First-principles data

NaMn2AsO6 (R3) by r2SCAN+U -> formation energy per atom -1.8 eV/atom
orthorhombic Na2 O4 Pu1 (Pbam, No. 55) by DFT (r2SCAN) -> formation energy per atom -2.5 eV/atom
HgPuSnCl6 (P312) by r2SCAN+rVV10 -> formation energy per atom -1.5 eV/atom
Bi3B6O14 (P1) by DFT (r2SCAN) -> formation energy per atom -2.1 eV/atom